Simulation summary

Calculations on BeSe2Zn (P3m1) with HSE03 yield a calculated smallest direct gap of 3.260 eV. With PBEsol, we obtain for BeSeTeZn (R3m) (+3% uniaxial strain along [0001], other dimensions held) a calculated smallest direct gap of 1.288 eV.